When CoIrSi₂ (#11) is calculated with r2SCAN, the net magnetization is 0.0 μB/atom.
We ran HSE06+D3 on Cs₂LiGaAs₂ (#72) and found that its net magnetization is 0.0 μB/atom.
We ran r2SCAN+rVV10 on ZnGaSnAs₃ (#44) and found that its net magnetization is 0.0 μB/atom.
We ran r2SCAN+rVV10 on Y2O2Te (P-3m1) and found that its net magnetization is 0.0 μB/atom.
When La5RhSb4 (P4/nmm) is calculated with r2SCAN+rVV10, the net magnetization is 0.0 μB/atom.
We ran r2SCAN on Ba₇Cl₂F₁₂ (#174) and found that its net magnetization is 0.0 μB/atom.
We ran HSE06 on InGa₇O₁₂ (#2) and found that its net magnetization is 0.0 μB/atom.
We ran r2SCAN on Ti₂In₂N (#164) and found that its net magnetization is 0.0 μB/atom.
We ran r2SCAN+D4 on W7Sb8S14 (P3) and found that its net magnetization is 0.0 μB/atom.
When LiMnSb₃O₁₀ (#102) is calculated with r2SCAN+U, the net magnetization is 0.0 μB/atom.
We ran PBEsol on Ta₂OsB₂ (#59) and found that its net magnetization is 0.0 μB/atom.
When In₂Ti₄V₂N₅ (#164) is calculated with r2SCAN, the net magnetization is 0.0 μB/atom.
We ran r2SCAN on Mg₃Ni₂ (#164) and found that its net magnetization is 0.0 μB/atom.
When LaGd₅Al₆O₁₈ (#11) is calculated with r2SCAN (remark: the magnetic order is undecided), the net magnetization is 0.0 μB/atom.
When TiFeNi₄Al₂ (#123) is calculated with r2SCAN, the net magnetization is 0.0 μB/atom.
When Ni₅Nb₃O₁₂ (#146) is calculated with r2SCAN+U (remark: the magnetic order is undecided), the net magnetization is 0.1 μB/atom.
We ran r2SCAN+rVV10 on Ge₂TaNb₃Te₈ (#1) and found that its net magnetization is 0.0 μB/atom.
We ran r2SCAN+rVV10 on MoTeO6 (P21) and found that its net magnetization is 0.0 μB/atom.
We ran r2SCAN on LuHf₂Re₆ (#166) and found that its net magnetization is 0.0 μB/atom.
When Sb₈O₁₁ (#156) is calculated with r2SCAN+rVV10, the net magnetization is 0.0 μB/atom.
We ran r2SCANh on PdGe₂₃N₃₂ (#166) and found that its net magnetization is 0.0 μB/atom.
We ran r2SCAN+rVV10 on TiS2 (R-3m) and found that its net magnetization is 0.0 μB/atom.
We ran r2SCANh on In₇Ga₈SbP₁₆ (#121) and found that its net magnetization is 0.0 μB/atom.
We ran HSE06+D3 on WMoSe₃S (#164) and found that its net magnetization is 0.0 μB/atom.